DFT results

a free-standing (110) film of 8 cation layers cut from monoclinic (P21/c) HfO2, with 2 H2O taken up on each face per 38 Å² cell; r2SCAN+rVV10 (remark: not checked against measurements); mean surface M–(μ_3-O) bond distance: 2.09 Å; average net atomic charge (Bader) of surface oxygen with 3 cation neighbors: -1.30 e; average bond length of surface OH bonded to 1 metal atom: 2.08 Å; average Bader charge on surface OH species coordinated to 1 metal atom: -0.70 e; mean surface M–(μ_2-OH) distance: 2.17 Å; mean net Bader charge of OH bridging 2 cations at the surface: -0.69 e
substitutional fluorine impurity (F_O) in amorphous In-Ga-Zn-O of composition In:Ga:Zn = 3:1:1, at an O site with original Zn–O bonds of 2.00 and 2.06 Å and In–O bonds of 2.12 and 2.21 Å; HISS (remark: a learned potential made the glass; not checked against measurements; one site in one model); O vacancy filling energy relative to ½F₂ (q = 0 empty, q = +1 filled, EF at the CBM, negative if exothermic): -5.14 eV; O vacancy filling energy relative to ½F₂ (q = +2 empty, q = +1 filled, EF at the CBM, negative if exothermic): -5.32 eV
gaseous Se(iPr), name: isopropylselenium; ωB97X-D3(BJ); stockholder (Hirshfeld) charge on Se: 0.00 e; iPr group charge (Hirshfeld): 0.01 e; Hirshfeld Nα − Nβ for the Se atom: 0.91; Hirshfeld spin population on the isopropyl ligand: 0.09
BiPh3 adsorbed on hydroxylated α-Al2O3(0001), with 15.3 bridging OH per nm², associative (non-dissociative) adsorption at 0.73 nm⁻²; r2SCAN+rVV10; E_def,surf: 0.04 eV; adsorbate distortion energy: 0.06 eV; interaction term of the adsorption energy, with adsorbate and surface in their deformed geometries: -1.18 eV; change in nonlocal dispersion energy on adsorption: -0.78 eV
Al(C₂H₅)Cl₂ adsorbed on the Al-terminated Al₃Ta(110) surface; optB88-vdW//rev-vdW-DF2 (remark: the same calculation in rev-vdW-DF2 missed its lab check); adsorption energy (negative values indicate binding): -2.07 eV; formation energy taking Al(s), CH₄(g), HCl(g) and H₂(g) as the reference states: -3.08 eV
gaseous TiCp2Cl2, name: dichlorobis(cyclopentadienyl)titanium; binary-encounter-Bethe (BEB) theory on Hartree-Fock orbitals with an ωB97M-V threshold (remark: not checked against measurements; Hartree-Fock's electronic state may differ from DFT's); total electron-impact ionization cross section Q_ion(70 eV): 30.3 Å²; total electron-impact ionization cross section Q_ion(100 eV): 29.4 Å²; total electron-impact ionization cross section Q_ion(200 eV): 23.3 Å²; total electron-impact ionization cross section Q_ion(500 eV): 13.7 Å²; total electron-impact ionization cross section Q_ion(1000 eV): 8.27 Å²
amorphous Si₃N₄ surface with 4.3 NH₂ nm⁻² and 4.3 NH nm⁻², H2 adsorbed on a full inhibitor layer of trichloro(propyl)silane (bound by Si(nPr)Cl3 + H* → SiC3H7Cl2* + HCl; 2.6 per nm²), surface cell area 1.16 nm²; ωB97M-V//r2SCAN+rVV10 (remark: r2SCAN+rVV10 missed its lab check on layers' densities and losses; one patch of a glass that a learned potential made; the slab has a lower form); E_ads of the molecule (negative = bound): -0.08 eV
H₃PO₄-assisted Si(OH)₂F-NHSiH₃ + H2O reaction (aqueous Si–N cleavage, silicon nitride cluster model), 3 additional explicit H₂O, etchant at 1 mol L⁻¹, associative reaction path; ωB97M-V/C-PCM//B3LYP-D4 (remark: this method missed its lab check); G(TS4) − G(separated reactants) for Si-N cleavage at 25 °C: 22.2 kJ mol⁻¹; G(product complex) − G(separated reactants) at 25 °C: -18.8 kJ mol⁻¹
bare (111) face of platinum, reaction MoCl5 → MoCl4* + Cl* at a full inhibitor layer of ethanol (bound by EtOH → C2H5O* + ½ H2; 4.2 per nm²), less one molecule per cell,, in-plane cell area 1.67 nm², pressure of the gas 10 Pa; transition-state theory on r2SCAN+rVV10 (remark: not checked against measurements; from a constrained structure, not a true saddle; the inhibitors move aside, over an unknown barrier; the product can fall back, so it assumes a further step that takes 1 s; with estimated vibrations); log10 of net reaction events per site per second at 250 °C, disregarding competing reactions: -0.7; log10 of net reaction events per site per second at 400 °C, disregarding competing reactions: -1.2; log10 of net reaction events per site per second at 550 °C, disregarding competing reactions: -3.4
amorphous InGaZnO₄ with 6.9 OH groups/nm², Al atom (bonded to 3 C, and to O of the surface) of intact adsorbed AlEt3, at a coverage of 0.86/nm²; PBEsol ΔSCF on r2SCAN+rVV10 geometries (remark: not checked against measurements; one small patch, and a learned potential made the glass; the surface is metastable, as it has a lower form; at best metastable, as a reacted form is lower); Al 2p3/2 core-level shift relative to Al bonded to 3 C in gas-phase AlEt3: -2.25 eV
hydroxylated (1̄11) surface of monoclinic ZrO₂, with 4.5 bridging OH groups per nm², reaction O-H* + Ru(EtCp)2 → O-Ru(EtCp)* + EtCpH (Ru(EtCp)2 = bis(ethylcyclopentadienyl)ruthenium) at a full inhibitor layer of butanethiol (bound by BuSH + OH* → C4H9S* + H2O; 3.0 per nm²), in-plane cell area 1.33 nm², pressure of the gas 10 Pa; transition-state theory on ωB97M-V//r2SCAN+rVV10 (remark: not checked against measurements; from a constrained structure, not a true saddle; with estimated vibrations); log10 of the rate constant from the adsorbed state in s⁻¹ at 250 °C: -25.3
(110) PdAl surface (space group #198), outer planes as cut: AlPd/Al/Al/AlPd at depths of 0.0/0.7/1.1/1.7 Å; rev-vdW-DF2 (remark: not checked against measurements); γ_surf (at mid-range chemical potentials): 1.91 J/m2; γ_surf (Al-poor limit): 2.13 J/m2; γ_surf (Al-rich limit): 1.70 J/m2
amorphous Ta45Si30N25, melt-quenched; DFT (PBEsol) (remark: a learned potential made the glass); N-to-closest-N separation (typ.): 2.74 Å; typical nearest-neighbour distance from N to Si: 2.94 Å; typical nearest-neighbour distance from N to Ta: 2.05 Å; Si-to-closest-Si separation (typ.): 2.47 Å; typical nearest-neighbour distance from Si to Ta: 2.57 Å; Ta-to-closest-Ta separation (typ.): 2.87 Å
(101) surface of α-cristobalite SiO₂ with 4.9 Q³ silanols/nm², band of the antisymmetric Si-O stretch of O bonded to C and Si (mixed with the skeletal bend at Si bonded to C and three O; one mode per cell) at the reacting site after the step O-H* + SiPh(OMe)3 → O-SiPh(OMe)2* + MeOH, 1.6 nm² surface cell; DFT (PBEsol) (remark: not checked against measurements; the product may have lower forms; rough, from few k-points); IIR per cell (in-plane, x + y): 190 km/mol
CH3CHNHCH3 adsorbed on Ir(111); rev-vdW-DF2 (remark: this method missed its lab check); ΔEf (vs. CH₄(g), NH₃(g), H₂(g)): 1.02 eV
the reaction CH3CH* → CH3C* + H* on Al-terminated θ-CuAl2(001); harmonic transition-state theory on RPBE//rev-vdW-DF2 (remark: the surface itself rearranges); log10 of the forward rate constant in s⁻¹ at 200 °C: 0.7; log10 of the forward rate constant in s⁻¹ at 300 °C: 3.0; log10 of the forward rate constant in s⁻¹ at 400 °C: 4.6; log10 kb (s⁻¹ per site, unit coverages) at 300 °C: 4.8
interstitial N at the coincidence interface of tetragonal MoSi2(110) with Ru(0001), solute coverage 1 atom per 1.24 nm², 7:19 coincidence cell, 4.2° rotation, Ru strained 1.6% and 1.3%; DFT (PBEsol) (remark: the same calculation in r2SCAN missed its lab check; an idealized interface, with no sites tried inside the Ru; the conductor would break within itself first); ΔW_sep per solute atom (Rice-Wang), solute on the Ru fracture surface, negative for embrittlement: -1.76 eV
rutile SnO₂ (space group #136), In(Sn) defect, q = -1, defect density 1×10²⁰ cm⁻³, without phonon-carrier scattering, orientational average; HSE06 (partly with r2SCAN force constants) + T-matrix and Boltzmann transport (remark: the same calculation in r2SCAN missed its lab check on dopants that give free carriers; the defect's scattering is probably a little low); 200 K lattice thermal conductivity: 73.9 W m-1 K-1; 400 K lattice thermal conductivity: 32.1 W m-1 K-1; 600 K lattice thermal conductivity: 20.4 W m-1 K-1
gaseous ZrCp(NMe2), name: (cyclopentadienyl)(dimethylamido)zirconium; B2GP-PLYP-D3(BJ)//ωB97X-D3(BJ) (remark: not checked against measurements); vertical ionisation energy (VIE): 5.49 eV; adiabatic ionization energy (rearranged cation): 5.16 eV; vertical electron affinity EA_v: 0.10 eV
amorphous In-Ga oxide (In:Ga = 1:1), O atom (bonded to 2 In and 1 Ga; 3.10 Å from the defect) at interstitial H (charge -1; as H on metal; nearest metals Ga at 1.6 Å, In at 1.9 Å, Ga at 2.7 Å, In at 2.9 Å and Ga at 3.0 Å); r2SCAN meta-GGA (remark: not checked against measurements; a learned potential made the glass; usually not the lowest form at this charge; without the cell's charged background, about 0.2 eV higher per unit of positive charge; with the core hole its sign may differ); initial-state O 1s core-level shift (CLS) from the mean O binding energy in the defect-free film: -0.01 eV; initial-state oxygen 1s core-electron binding energy minus that of the same atom without the defect: -0.06 eV
HF adsorbed on GaN(0001), with H on three in four of the top Ga atoms, associative (non-dissociative) adsorption at 0.95 nm⁻²; RPBE-D3//r2SCAN+rVV10 (remark: not checked against measurements; the slab has an unscreened polarization field); E_ads (negative for stable adsorption): -0.58 eV
H₂/CoSi₂(111) (Si-terminated, Si precoverage 13.5 nm⁻²), supercell area of 1.12 nm²; rev-vdW-DF2; net atoms-in-molecules (AIM) charge of the adsorbate: -0.01 e; adsorbate-induced work function change: -0.01 eV; largest harmonic frequency of the adsorbed species: 4259 1/cm
Si0.5Ge0.5(100)-(2×1), with one H on each dimer atom, then modified (H replaced by F: 1.6 per nm²), recoil ejection of SiF from the surface, T = 0 K, supercell area 1.22 nm², one trajectory following a 7.469 eV outward normal recoil of the whole SiF species, with its Si atom 1.53 Å deeper than the topmost atom and 3 Si–Ge bonds to the surface; r2SCAN molecular dynamics; kinetic energy of SiF along the surface normal at t = 110.8 fs: 0.87 eV; kinetic energy of SiF along the surface normal at t = 139.3 fs: 0.61 eV; kinetic energy of SiF along the surface normal at t = 173.8 fs: 0.44 eV
a free-standing (111) film of 5 cation layers cut from monoclinic (P21/c) Hf0.5Zr0.5O2, Hf and Zr in alternate planes, at -1.5% biaxial strain, bare; r2SCAN+rVV10 (remark: not checked against measurements); ECoN in cation layer 1 (numbered from the side with the higher vacuum level): 5.6; ECoN in cation layer 2 (numbered from the side with the higher vacuum level): 6.7; ECoN in cation layer 3 (numbered from the side with the higher vacuum level): 6.7; ECoN in cation layer 4 (numbered from the side with the higher vacuum level): 6.7; ECoN in cation layer 5 (numbered from the side with the higher vacuum level): 5.6
second intermediate in the aqueous cleavage of the Si-Si bond of SiH2(OH)-SiH(SiH3)2 (a cluster model of silicon) by HF, 3 further explicit waters, etchant at 1 mol/L, associative path; at this point: with the bond broken and a new group on the center; ωB97M-V/SMD//B3LYP-D4; IAO partial charge of the central Si: 1.44 e; intrinsic atomic orbital (IAO) charge of the departing silicon: -0.43 e; bond order (Wiberg) of the new Si–F linkage: 0.59
aqueous conversion of [Cu(C2H7NO)(H2O)2]⁺ (T-shaped, singlet, ligand bound by 1 amine N, protonated at alcohol O) to [Cu(C2H7NO)(H2O)3]⁺ (seesaw, singlet, ligand bound by 1 amine N, protonated at alcohol O), balanced by liquid water; ligand, in any protonation state: ethanolamine; r2SCAN-D4/SMD//B3LYP-D4 with no outer waters (remark: not checked against measurements); change in standard Gibbs free energy at 25 °C: 9.4 kJ mol⁻¹
SiClF₃* → SiF₃* + Cl* on the Si-terminated Mo₃Si(110) surface; harmonic transition-state theory on optB88-vdW//rev-vdW-DF2 (remark: the same calculation in rev-vdW-DF2 missed its lab check on barriers); log10 of the forward rate constant in s⁻¹ at 200 °C: 7.9; log10 of the forward rate constant in s⁻¹ at 300 °C: 8.6; log10 of the forward rate constant in s⁻¹ at 400 °C: 9.0; log10 kb (s⁻¹ per site, unit coverages) at 300 °C: 2.4; log₁₀ of the surface reaction probability per collision from the gas phase at 300 °C: -4.2
amorphous silicon oxycarbide with 9% C and no H (modelled as Si42C10O64), one Ne atom, at one cell's bottleneck, in a ring of 7 Si and 7 O atoms, centred 2.28 Å from the nearest atom of the undisturbed glass, closest contact Ne to O 2.43 Å; r2SCAN on r2SCAN+rVV10 geometries (remark: not checked against measurements; the glass is a bond-switching model); permeation barrier (highest point on the lowest-barrier path through the glass, relative to the free gas): 0.30 eV; energy barrier for diffusion along the easiest path through the glass (highest point minus lowest-energy site): 0.35 eV
gas-phase protolysis Mo(CH2CHCH2)Cp(CO)2 + HI → MoCpI(CO)2 + CH3CHCH2; ωB97X-D3(BJ); r_Mo–I (new bond in product 1): 2.61 Å; Mayer bond order of the new Mo-I bond in the first product: 1.13; q_Mo (Hirshfeld, product 1): 0.35 e; distance between the newly bonded H and C atoms in the second product: 1.10 Å; Mayer bond order between the newly bonded H and C atoms in the second product: 0.96
surface reaction CH₂C(CH₂)CH₂O(ads) + O(ads) → CH₂C(CH)CH₂O(ads) + OH(ads) on Ru(101̄5); harmonic transition-state theory on optB88-vdW//rev-vdW-DF2 (remark: the same calculation in rev-vdW-DF2 missed its lab check on barriers); log₁₀(k1/s⁻¹), forward step, per site with θ = 1 for each adsorbed reactant, T = 200 °C: -4.2; log₁₀(k1/s⁻¹), forward step, per site with θ = 1 for each adsorbed reactant, T = 300 °C: -1.2; log₁₀(k1/s⁻¹), forward step, per site with θ = 1 for each adsorbed reactant, T = 400 °C: 0.9; log10 kb (s⁻¹ per site, unit coverages) at 300 °C: 1.9
clean Si(100)-p(2×2) buckled-dimer surface after addition of 3.4 Cl atoms per nm², recoil ejection of SiCl from the surface, center-of-mass impulse on SiCl along the outward normal, with its Si atom 1.94 Å below the highest atom and 3 Si-Si bonds to the substrate, cell area 1.18 nm², T = 0 K; r2SCAN molecular dynamics (remark: this method missed its lab check on differences between elements' cohesive energies; the threshold for a recoil of one of its atoms alone could be quite different); minimum recoil kinetic energy needed to escape the surface: 8.92 eV; ratio of the recoil energy threshold to the removal energy with atoms held fixed: 1.47
wurtzite Al₀.₇₅Sc₀.₂₅N containing 16.7 at.% lanthanum relative to total cations, (0001) thin film, in-plane biaxial strain -2%, one Al₂₈Sc₁₂La₈N₄₈ quasirandom supercell, homogeneous ferroelectric switching along the path through the planar h-BN-like configuration; r2SCAN+rVV10 (remark: this method missed its lab check; real films switch at far lower fields); homogeneous-switching coercive field from the path's steepest slope, forward: 36.5 MV/cm; Ec (intrinsic, max. path slope, backward): 40.3 MV/cm